Calculated properties

compound; symmetry; system; theory; remark; result
α-cristobalite SiO2(101) with a single-silanol density of 4.9 nm⁻²; -; "reaction O-WF5* + glycol → O-WF4(OCH2CH2OH)* + HF (co-reactant's ligand exchange; following O-H* + WF6 → O-WF5* + HF; the grafted W is bonded to one O of the surface), periodic cell with a 1.63 nm² cross section"; transition-state theory on HSE06-D3(BJ)//r2SCAN+rVV10; r2SCAN+rVV10 missed its lab check on barriers; log10(kf/s⁻¹) at 400 °C starting from the adsorbed pre-reaction complex 3.7
C-type Y2O3; -; O(i)-Si(Y) complex, charge +1, C1 symmetry, local vibrational mode: the 3rd highest of 5; PBEsol at r2SCAN's lattice; its lab check passed, but had no case like this; vibrational frequency in the harmonic approximation 835 cm^-1
reaction Ru(acac)2(CO)2* → Ru(acac)2(CO)* + CO* on Ru/Si-terminated CsCl-type RuSi(110); -; acac: acetylacetonate; RPBE//rev-vdW-DF2; this method puts whole depositions too far uphill; reaction energy relative to isolated adsorbed species, without coadsorbate interactions -1.51 eV
bare GaSb(110); -; "etch step *GaBr + HBr(g) → *GaBr-Br + H (on 1 Sb), where Br is shared with Ga (HBr splitting its H-Br bond; once the site has reacted with 1 HBr), 1.58 nm² cell"; transition-state theory on rev-vdW-DF2//r2SCAN+rVV10; "not checked against measurements; a barrierless path may exist; a higher saddle may lie on the way; the molecule first splits at other atoms; the saddle covers only a later part of the step"; "base-10 logarithm of the reaction rate in s⁻¹ per unoccupied site, starting from the gaseous reactant at 1 Torr and 600 °C 4.0; decadic logarithm of the rate coefficient in s⁻¹ for passage over the barrier from the path's initial configuration at 25 °C -0.1; decadic logarithm of the rate coefficient in s⁻¹ for passage over the barrier from the path's initial configuration at 250 °C 5.4; decadic logarithm of the rate coefficient in s⁻¹ for passage over the barrier from the path's initial configuration at 600 °C 8.3"
NiCl2 + SiHCl3 → Ni(SiCl3)Cl + HCl (silylation, gas phase); -; -; ωB97M-V//ωB97X-D3(BJ); "not checked against measurements; an atom bridges the metal and another atom in the product"; "enthalpy change from reactants to products at 298 K 99.6 kJ/mol; ΔrG(100 °C, 1 bar) 104.1 kJ/mol; ΔrG(200 °C, 1 bar) 105.3 kJ/mol; ΔrG(300 °C, 1 bar) 106.4 kJ/mol; ΔrG(400 °C, 1 bar) 107.6 kJ/mol"
gaseous TlC4H9O, the monomer of Tl4(OtBu)4; -; from the solid, SG P-43n, 8 formula units in the primitive cell; rev-vdW-DF2; -; net dipole moment 2.59 D
β-Si3N4; P63/m; C on N's site next to a vacancy of N, on the N site with 3 Si neighbours at a mean 1.74 Å and the N site with 3 Si neighbours at a mean 1.74 Å, net spin 1 μB at charge -1 and 0 μB at charge -2, in a metastable form at charge -1; DFT (r2SCAN); "the pair isn't bound at some charges; this method missed its lab check"; "(-/2-) charge transition level above the VBM 2.99 eV; (-/2-) charge transition level below the CBM 2.00 eV"
decomposition CH3N(CH)CH3* → N(CH3)2* + CH* on θ-CuAl2(101) with Al/Cu termination; -; -; rev-vdW-DF2; -; "stretched C-N bond length in the TS geometry (bond breaking) 2.20 Å; transition-state imaginary-mode wavenumber with immobile slab atoms, sign dropped 208 cm^-1; Q_ads^TS (Bader, net) -1.65 e; zero-point energy correction to the forward activation energy -0.11 eV"
initially bare monoclinic ZrO2(-111), then modified (O replaced by 2 F: 6.8 per nm²); -; recoil ejection of ZrF from the surface, kick along the outward normal to the group ZrF as a whole with ligands that it shared with its neighbours, which has 4 Zr-O, 3 Zr-F and 1 F-Zr bonds to the surface and whose Zr lies 2.95 Å below the highest atom, 1.33 nm² cell at 0 K, one trajectory after a recoil of 14.21 eV, the departing fragment being the kicked atoms with any ligands that hung on them, less any that have broken away; r2SCAN molecular dynamics; may be off, as the trajectory didn't conserve energy well; "restoring force on the departing fragment at 107.62 fs 2.72 eV/Å; restoring force on the departing fragment at 136.34 fs 0.72 eV/Å; restoring force on the departing fragment at 175.34 fs -1.38 eV/Å; restoring force on the departing fragment at 217.34 fs -0.71 eV/Å; restoring force on the departing fragment at 253.34 fs 0.35 eV/Å"
a-InGaZnO (In:Ga:Zn = 3:1:1); -; "O atom (bonded to 2 In and 1 Ga; 3.88 Å from the defect) at interstitial H (charge -1; as a hydroxyl; nearest metals In at 2.6 Å, Zn at 2.8 Å, In at 2.8 Å, In at 2.9 Å and In at 3.0 Å)"; DFT (r2SCAN); "not checked against measurements; a learned potential made the glass; it may ionize in a larger cell; metals trap two of the electrons, and in HSE06 such forms are almost never as stable as charge +1; includes a lasting rearrangement of the glass; without the cell's charged background, about 0.2 eV higher per unit of positive charge; with the core hole its sign may differ"; "initial-state ΔBE(O 1s) vs. the O mean in the defect-free film -0.36 eV; initial-state O 1s core-level binding energy shift relative to the same atom in the defect-free structure -0.08 eV"
the reaction MoO2I2* → MoOI2* + O* on Mo(110) precovered with 10.7 O per nm²; -; 1.12 nm² cell; optB88-vdW//rev-vdW-DF2; "the same calculation in rev-vdW-DF2 missed its lab check on clean surfaces' barriers; the layer rearranges into a higher form than its reference, and a lower one may exist; it may split as it lands; the layer has a lower arrangement that the search missed; the barrier may be far too high, as the path may not begin at the reactant's lowest pose"; Ea from the adsorbed reactant 0.51 eV
gas-phase oxidative addition NbHCp2 + N2H4 → NbH(NH2)2Cp2; -; -; ωB97X-D3(BJ); -; "change in entropy from reactants to products at 298 K and 1 bar -184.2 J/(mol K); vibrational zero-point term in ΔrH 7.0 kJ/mol"
MgO; Fm-3m; Rh on Mg's site, net spin 1 μB at charge 0 and 2 μB at charge -1; HISS; "the carrier changes its orbital on the way; such barriers missed their lab check, and real ones can be far lower"; "ΔEb for electron capture, q = 0 (classical, from potential energy curves along the configuration coordinate) 0.14 eV; Marcus-theory energy barrier to electron capture, initial charge 0 0.17 eV; Marcus hole-capture barrier, q = -1 1.66 eV"
a-InGaZnO (In:Ga:Zn = 4:2:3); -; "O atom (neighbours Ga at 1.93 Å (which has 4 O), In at 2.10 Å (3 O), In at 2.10 Å (5 O), Zn at 2.30 Å (5 O); 3.19 Å from the defect) at an O vacancy holding one H (charge 0; as H on metal; the missing O was bonded to 3 In and 1 Zn; nearest metals In at 1.9 Å, In at 2.4 Å, Zn at 2.5 Å, In at 2.6 Å and Zn at 3.6 Å)"; DFT (r2SCAN); "not checked against measurements; a learned potential made the glass; it may ionize in a larger cell; this form is never the stable one in HSE06"; "¹⁷O isotropic hyperfine coupling constant -60.8 MHz; smallest-magnitude principal value of the ¹⁷O hyperfine tensor -50.9 MHz; principal ¹⁷O hyperfine coupling constant of intermediate magnitude -51.0 MHz; ¹⁷O hyperfine principal value (largest in magnitude) -80.7 MHz"
MoP; P-6m2; Si(P) center; RPBE on r2SCAN geometries; not checked against measurements; defect formation energy of dissolved Si, chemical potentials fixed by bulk Si and bulk P 0.63 eV
4H-SiC; P63mc; Re(Si) center, 4H polytype, charge +1, spin 1, on the quasi-cubic site of Si, about C3v symmetry, nucleus: C with 3 Si at 1.89 to 1.91 Å and 1 Re at 1.97 Å, 1.97 Å from the atom with the most spin, mean of 3 alike; hybrid DFT (HSE06); -; "isotropic HFCC for ¹³C -12.8 MHz; dipolar ¹³C hyperfine coupling constant T (A∥ = a_iso + 2T) -1.04 MHz; Voronoi spin population of the atom 0.044 electrons; l = 0 projected spin population in the atom's PAW sphere -0.004 electrons; Np↑ − Np↓ in the atom's PAW sphere -0.004 electrons"
NbOI2-structured monolayer NbOBr2; -; at +2% strain along the halogen-bridged axis with the other axis held, in a form with the cell's two metals shifted opposite ways, on the polar form's lattice; DFT (PBEsol); not checked against measurements; E − E_polar 4.37 meV per 8-atom cell
single Rh atom adsorbed on monolayer 1T-PtSe2; -; -; DFT (PBEsol); the same calculation in r2SCAN+rVV10 missed its lab check on barriers; lowest-barrier direction's hop activation energy 0.560 eV
BN (boron nitride); F-43m; B-site Zn, charge +1, spin 1, about C3v symmetry, nucleus: B with 4 N at 1.56 to 1.57 Å, 2.78 Å from the atom with the most spin, mean of 6 alike; hybrid DFT (HSE06); in a test radical the isotropic part was over 25% off the all-electron value; "smallest-magnitude principal value of the ¹¹B hyperfine tensor -1.32 MHz; boron-11 HFC principal value (second largest in magnitude) -1.96 MHz; ¹¹B principal hyperfine component Azz (largest in magnitude) -2.15 MHz; core spin-polarisation contribution to the ¹¹B Fermi contact term 0.16 MHz"
amorphous indium gallium oxide with an atomic In:Ga ratio of 2:1; -; "O atom (bonded to 1 In and 2 Ga; 2.91 Å from the defect) at an O vacancy (charge 0; the missing O was bonded to 2 In and 2 Ga; nearest metals Ga at 1.6 Å, In at 2.1 Å, Ga at 2.2 Å, In at 2.4 Å and Ga at 3.4 Å)"; LAK on r2SCAN geometries; "such values missed their lab check; a learned potential made the glass; the structure isn't a minimum in HSE06"; oxygen-17 quadrupolar coupling C_Q 5.94 MHz
BP (F-43m) with Se on 6.25% of the P sites (2.7×10²¹ cm⁻³); -; periodic array of neutral dopants, at the undoped r2SCAN lattice, no spin-orbit coupling; LAK on r2SCAN geometries; the same calculation in HSE06 missed its lab check; "theoretical band-gap change ΔEg for jellium electron doping of the pure host to the same carrier concentration -0.022 eV; m*e,opt of the undoped host at matched carrier density with jellium compensation 0.451 m_0; unscreened ħω_p (undoped host, same electron count, jellium background) 2.86 eV"
c-In2O3; -; Vac(In)-N(O) complex, charge +1, spin 1/2, on the In site with 6 O at a mean 2.19 Å, about C1 symmetry, nucleus: In with 5 O at 2.08 to 2.22 Å, 3.43 Å from the atom with the most spin; PBEsol on HSE06 geometries; "this charge is never the stable one; the sign means little, as η is near 1"; NQCC of ¹¹⁵In 136 MHz
reaction SiH4* + Br* → SiH3* + HBr* on Mo/Si-terminated tetragonal MoSi2(110); -; -; RPBE//rev-vdW-DF2; not checked against measurements; reaction energy relative to isolated adsorbed species, without coadsorbate interactions 1.20 eV
slab model of the orthorhombic Pca21 HfO2 (100) surface (free-standing, 6 cation layers); -; polar axis along c, 2 NH3 adsorbed on each surface per 25 Å² cell; r2SCAN+rVV10; "not checked against measurements; it may have no barrier to the lower form; only metastable"; "effective co-ordination number of cation layer 1, counting inwards from each face and averaging the two 5.5; effective co-ordination number of cation layer 2, counting inwards from each face and averaging the two 6.0"
transition state of the gas-phase protolysis Ti(N(CH3)2)2Cl2 + CH3OH → Ti(N(CH3)2)2(CH3O)Cl + HCl; -; singlet reaction channel; ωB97X-D3(BJ); -; "modulus of the imaginary frequency ω‡ 554 cm^-1; net Hirshfeld charge on the first reactant moiety -0.05 e"
bare CoSi2(111), ending in a Si-Co-Si trilayer; -; "Cl atom (in Cl2MoO; bonded to Mo, and to Si of the surface) of reacted MoOCl4 (split into Cl2MoO (on Co and Si), Cl (on Si) and Cl (on Co and Si)), coverage 0.91 per nm²"; r2SCAN on r2SCAN+rVV10 geometries; other products may be lower; "ground-state q_Bader(Cl) -0.68 e; atoms-in-molecules (AIM) charge on Cl with the core vacancy present and its charge counted -0.07 e; increase in the adsorbate's Bader electron population with the core hole (an overestimate of the charge transfer) 0.58"
surface reaction N2H4(ads) → 2 NH2(ads) on Rh(111) with 1.9 preadsorbed Cp ligands per nm²; -; simulation cell of 1.57 nm² in the surface plane; optB88-vdW//rev-vdW-DF2; the same calculation in rev-vdW-DF2 missed its lab check on clean surfaces' barriers; "Ea from the adsorbed reactant 0.40 eV; Ea,rev (from separately adsorbed products) 1.71 eV"
aqueous oxidation of the Ge-Ge bond of GeH3-GeH3 (a cluster model of germanium) by H2O2 with NH3; -; 3 additional explicit water molecules, 1 M preassociated etchant, single-step oxidation; ωB97M-V/C-PCM//B3LYP-D4; "this method missed its lab check; the change with temperature is unreliable; ωB97M-V's barriers for Ge and SiGe are far above those from measured etch rates"; log10(k_Eyring/s⁻¹) per bond at 80 °C with 1 mol/L pre-associated etchant -10.3
IrSi; Pnma; Sn migration by the vacancy mechanism, on Si's site, paired with a vacancy of Si, axes b < a < c; DFT (r2SCAN); -; "tin Bader net charge in the minimum-energy state 0.91 e; magnetic moment of Sn in the lowest-energy state 0 μB; ΔV_rel (ground state) 3.9 Å3; shortest Sn–Ir interatomic distance in the most stable configuration 2.58 Å; shortest Sn–Si interatomic distance in the most stable configuration 2.73 Å"
amorphous gallium zinc oxide with an atomic Ga:Zn ratio of 2:1; -; "Ga atom (neighbours O at 1.83, 1.84 and 1.87 Å; H at 1.59 Å; nearest metal Ga at 2.90 Å; 1.59 Å from the defect) at an O vacancy holding one H (charge +1; as H on metal; the missing O was bonded to 2 Ga and 1 Zn; nearest metals Ga at 1.7 Å, Zn at 2.0 Å, Ga at 2.5 Å, Zn at 2.9 Å and Ga at 3.1 Å)"; HSE06 ΔSCF on r2SCAN geometries; "not checked against measurements; a learned potential made the glass; includes a lasting rearrangement of the glass; without the cell's charged background, about 0.2 eV higher per unit of positive charge"; core-electron binding energy shift ΔCEBE of Ga 2p from the Ga mean in the defect-free film -0.18 eV
hydroxylated rutile SnO2(110), with 4.7 terminal OH and 4.7 bridging OH per nm²; -; "Si atom (in SiH3; bonded to 3 H, and to O of the surface) of the adsorbed product of the step O-H* + SiH3(NiPr2) → O-SiH3* + HNiPr2, coverage 0.78 per nm²"; r2SCAN+rVV10; the product may have lower forms; "smallest bond length d(Si–H) 1.48 Å; longest Si–H bond 1.50 Å; d(Si–O_surf) 1.64 Å; height h above the top non-H atom of the adsorbate-free slab 1.4 Å"
P_W point defect in suspended monolayer 2H-WS2; -; -; rev-vdW-DF2; not checked against measurements; formation energy when neutral (from black P and bcc W) 5.12 eV